C5H6O2 [#19] by r2SCAN+rVV10 -> energy separation ΔE to the next valence band 0.00 eV
C8H13Cl2N5O4Zn [#2] by r2SCAN+rVV10 -> energy separation ΔE to the next valence band 0.03 eV